crystal, space group, system, experiment, method, remark, result
Cr2ZnC, R-3m, -, -, MACE-MPA-0 (machine-learned potential), -, modulus of rigidity (Hill average) 78.08 GPa; aggregate Young's modulus Y (VRH) 196.2 GPa; single-crystal elastic constant C11 275.1 GPa; single-crystal elastic constant C12 74.74 GPa; single-crystal elastic constant C13 70.77 GPa; single-crystal elastic constant C33 230.0 GPa
Li₃NdBi₂, P-3m1, -, -, PBEsol, -, heat of formation -0.72 eV per atom
CsCu4S3, P4/mmm, -, -, LDA+SOC, -, density of electronic states g(E) within roughly 0.4 eV on either side of the Fermi level 0.514 states/eV per atom
SrFeRhAs₂, I-4m2, "neutral Rh-on-Fe antisite defect (Rh_Fe), supercell of 25 atoms", -, MS-B86bl, -, density of electronic states g(E) within roughly 0.4 eV on either side of the Fermi level 0.437 states/eV per atom
Ca2ScRh7P3, I-4m2, "neutral P vacancy (4-fold site), 26-atom cell", -, HSE06, -, density of electronic states g(E) within roughly 0.4 eV on either side of the Fermi level 0.483 states/eV per atom
Na₂ScAgCl₆, R3, "neutral Cl vacancy (V_Cl) (site 1 of 2), supercell of 30 atoms", -, HSE06, -, total magnetization of the cell 1 μB
Zr₃AuC(110) surface, Cmcm, film 12.9 angstroms in thickness, -, PBEsol, -, surface energy per unit area 2.19 J/m2
SrIn₆Ga₂, P4/mmm, "neutral In-on-Sr antisite defect (In_Sr), supercell of 36 atoms", -, r2SCAN, -, average outward displacement of the defect's nearest neighbors -0.014 Å; displacement d_max of the most displaced host atom 0.243 Å
Cu₂O(100) surface, P4₃2₁2, film 3.7 angstroms in thickness, Cu2O (Pn-3m): ionisation energy 5.4 eV, r2SCAN, doubtful: a label or description may not fit the structure that was computed, E_vac − E_VBM 5.23 eV
Eu2RuH6, Fm-3m, "(110) surface, 7.8 Å film", -, HSE06, -, E_vac − E_VBM 3.28 eV
Ba₂LaRuO₆, P-1, "Ru-site Mn (Mn_Ru), 1 out of 4", -, r2SCAN, not the ground state, lattice parameter a 6.008 Å; unit cell dimension b 6.011 Å; c lattice constant 6.029 Å; mean dopant–neighbour distance over the 6 closest atoms 1.937 Å; relative variation of the volume per atom -1.068 %
Mo₃S₅Te, Cm, "ultrathin sheet, 2-layer-thick film", -, HSE06+D3, -, ⟨dNN⟩ 2.413 Å; thickness excluding van der Waals radii 10.10 Å; average spacing between adjacent layers 6.590 Å